DFT results

Compound, System, Functional, Result
Au(C5H7O2)(OH)(H2O)2⁺ (aq), "square planar, singlet, ligand bound by 1 C; ligand, in any protonation state: acetylacetonate", ωB97M-V/SMD//B3LYP-D4 with no outer waters, HOMO energy level (E_HOMO) -10.208 eV; lowest virtual orbital energy ε_L (possibly a diffuse state) -1.244 eV; continuum solvation free energy ΔG_solv -331.4 kJ mol⁻¹; dipole moment in the center-of-mass frame 7.95 D
[Ce(C3H2O4)2(H2O)4]⁻ dissolved in water, "square antiprismatic, doublet, ligand bound by 4 carboxyl O; ligand, in any protonation state: malonate", ωB97M-V/SMD//B3LYP-D4 with no outer waters, HOMO energy level (E_HOMO) -8.351 eV; lowest virtual orbital energy ε_L (possibly a diffuse state) 0.499 eV; continuum solvation free energy ΔG_solv -482.4 kJ mol⁻¹; dipole moment in the center-of-mass frame 25.69 D
[Zn(C6H6NO6)(H2O)2]⁻ dissolved in water, "distorted octahedral, singlet, ligand bound by 1 amine N and 3 carboxyl O; ligand, in any protonation state: nitrilotriacetate", ωB97M-V/SMD//B3LYP-D4 with no outer waters, HOMO energy level (E_HOMO) -9.303 eV; lowest virtual orbital energy ε_L (possibly a diffuse state) 0.552 eV; continuum solvation free energy ΔG_solv -390.3 kJ mol⁻¹; dipole moment in the center-of-mass frame 13.52 D
[Sb(H3SiO4)(OH)2](aq), "trigonal pyramidal, singlet, ligand bound by 1 O, protonated at O ×3; ligand, in any protonation state: silicate", ωB97M-V/SMD//B3LYP-D4 with no outer waters, HOMO energy level (E_HOMO) -10.394 eV; lowest virtual orbital energy ε_L (possibly a diffuse state) 0.668 eV; continuum solvation free energy ΔG_solv -142.5 kJ mol⁻¹; electric dipole moment (μ) 11.89 D
[Hf(C7H4O3)(OH)2(H2O)3](aq), "distorted capped trigonal prismatic, singlet, ligand bound by 1 carboxyl O and 1 phenolic O; ligand, in any protonation state: salicylate", ωB97M-V/SMD//B3LYP-D4 with no outer waters, HOMO energy level (E_HOMO) -8.340 eV; lowest virtual orbital energy ε_L (possibly a diffuse state) 0.581 eV; continuum solvation free energy ΔG_solv -248.3 kJ mol⁻¹; electric dipole moment (μ) 23.08 D
[Ge(C2H3O2)2(OH)4]2- (solvent: water), "octahedral, singlet, ligand bound by 2 carboxyl O; ligand, in any protonation state: acetate", ωB97M-V/SMD//B3LYP-D4 with no outer waters, HOMO energy level (E_HOMO) -9.893 eV; lowest virtual orbital energy ε_L (possibly a diffuse state) 0.920 eV; continuum solvation free energy ΔG_solv -856.3 kJ mol⁻¹; dipole moment in the center-of-mass frame 9.00 D
aqueous [Bi(C2H6NO)(C2H8NO)(H2O)4]³⁺, "distorted pentagonal bipyramidal, singlet, ligand bound by 1 alcohol O, 1 alcohol OH and 1 amine N, protonated at amine N and coordinated alcohol O; ligand, in any protonation state: ethanolamine", ωB97M-V/SMD//B3LYP-D4 with no outer waters, HOMO energy level (E_HOMO) -10.387 eV; lowest virtual orbital energy ε_L (possibly a diffuse state) 0.418 eV; continuum solvation free energy ΔG_solv -1661.4 kJ mol⁻¹; dipole moment in the center-of-mass frame 6.21 D
Bi(C2H3O2)(OH)(H2O)4⁺ (aq), "pentagonal pyramidal, singlet, ligand bound by 1 carboxyl O; ligand, in any protonation state: acetate", ωB97M-V/SMD//B3LYP-D4 with no outer waters, HOMO energy level (E_HOMO) -10.430 eV; lowest virtual orbital energy ε_L (possibly a diffuse state) 0.617 eV; continuum solvation free energy ΔG_solv -358.5 kJ mol⁻¹; dipole moment in the center-of-mass frame 10.03 D
Mo(C4H4O6)(H2O)3⁺ (aq), "octahedral, quartet, ligand bound by 1 alcohol OH and 2 carboxyl O, protonated at alcohol O and coordinated alcohol O; ligand, in any protonation state: L-tartrate", ωB97M-V/SMD//B3LYP-D4 with no outer waters, HOMO energy level (E_HOMO) -8.891 eV; lowest virtual orbital energy ε_L (possibly a diffuse state) 0.407 eV; continuum solvation free energy ΔG_solv -512.3 kJ mol⁻¹; dipole moment in the center-of-mass frame 26.92 D
[Hf(C3H4O3)(OH)4]2- (solvent: water), "distorted octahedral, singlet, ligand bound by 1 alcohol O and 1 carboxyl O; ligand, in any protonation state: L-lactate", ωB97M-V/SMD//B3LYP-D4 with no outer waters, HOMO energy level (E_HOMO) -9.239 eV; lowest virtual orbital energy ε_L (possibly a diffuse state) 0.909 eV; continuum solvation free energy ΔG_solv -842.1 kJ mol⁻¹; dipole moment in the center-of-mass frame 4.68 D
[Zr(C6H5O7)(OH)2(H2O)2]⁻ dissolved in water, "capped octahedral, singlet, ligand bound by 1 alcohol O and 2 carboxyl O, protonated at carboxyl O; ligand, in any protonation state: citrate", ωB97M-V/SMD//B3LYP-D4 with no outer waters, HOMO energy level (E_HOMO) -9.634 eV; lowest virtual orbital energy ε_L (possibly a diffuse state) 0.680 eV; continuum solvation free energy ΔG_solv -360.9 kJ mol⁻¹; dipole moment in the center-of-mass frame 16.01 D
[LaF2(OH)(H2O)5](aq), "distorted square antiprismatic, singlet", ωB97M-V/SMD//B3LYP-D4 with no outer waters, HOMO energy level (E_HOMO) -10.125 eV; lowest virtual orbital energy ε_L (possibly a diffuse state) 0.389 eV; continuum solvation free energy ΔG_solv -338.0 kJ mol⁻¹; electric dipole moment (μ) 22.14 D